* CoSi/Si junction with (001) planes parallel to the interface on both sides: r²SCAN (remark: an idealized interface; this method failed its lab check) n-type SBH 0.50 eV, hole Schottky barrier height 0.27 eV